We ran PBE on K4SbVO6 [P3] (remark: doubtful) and found that its hole conductivity effective mass (directional harmonic mean) is 7.431 m_e.
We ran PBE on Ba3Mn4Pt4 [Cmcm] and found that its unit-cell parameter a is 11.17 angstrom, its cell length b is 8.178 angstrom and its c is 11.64 angstrom.
When O1-nickel dioxide [P-3m1] (biaxially strained by +1.5% in the (0001) plane) is calculated with LDA, the cell volume per atom is 9.4 Å^3/atom.
We ran PBEsol on ZrCrN2 [P4/mmm] (biaxially strained by +2.25% in the (001) plane) and found that its unit-cell parameter a is 3.176 angstrom, its c is 4.317 angstrom, its ρ is 6.529 g/cm^3, its average nearest-neighbor distance ⟨d_NN⟩ is 2.158 angstrom, its shortest bond length from N to its first coordination sphere is 2.158 angstrom and its longest N–X distance (X = first-shell neighbor) is 2.246 angstrom.